CoK<sub>2</sub>RbO<sub>4</sub> (space group I-42m) by r2SCAN+U => shortest Co–O distance 1.73 Å, shortest K–O distance 2.58 Å, shortest Rb–O distance 3.05 Å
VTl<sub>3</sub>Se<sub>4</sub> (space group I-43m) by r2SCAN+rVV10 => band-gap shift per unit pressure -65.9 meV/GPa, theoretical dE_g/d ln V 1.83 eV, theoretical volume deformation potential of the minimum direct band gap 1.83 eV, bulk modulus B 27.8 GPa
Al<sub>3</sub>CuCo<sub>2</sub>Zr<sub>3</sub> (space group P-62m) by DFT (r2SCAN) => maximum ρλ over the transport axes 120 ×10⁻¹⁶ Ω m²
Ir<sub>3</sub>TiY<sub>2</sub> (space group P6<sub>3</sub>/mmc) by DFT (r2SCAN) => L* value 78, redness (a*) 3, CIE 1976 b* coordinate 1, C* (CIELAB color) 3
C<sub>12</sub>H<sub>8</sub>Ag<sub>2</sub>FeN<sub>8</sub> (space group C2/c) by r2SCAN+rVV10 => E above hull 286 meV per atom, cohesive energy E<sub>c</sub> 5.06 eV atom⁻¹, mass per unit volume 2.56 g cm⁻³
Ga<sub>2</sub>Ru<sub>3</sub>Y<sub>5</sub> (space group I2<sub>1</sub>3) by DFT (r2SCAN) => mean Bader charge on yttrium atoms 1.45 e, mean Bader charge on ruthenium atoms -2.08 e, mean Bader charge on gallium atoms -0.52 e
YU2N2S3 (space group I4/mmm) by DFT (r2SCAN) => magnitude of the U spin magnetic moment with spin-orbit coupling 1.17 Bohr magnetons, total spin magnetization with SOC 2.62 μB per formula unit
PdMg<sub>3</sub> (space group Cmcm) by DFT (r2SCAN) => L* value 93, redness (a*) -2, CIE 1976 b* coordinate 2, C* (CIELAB color) 3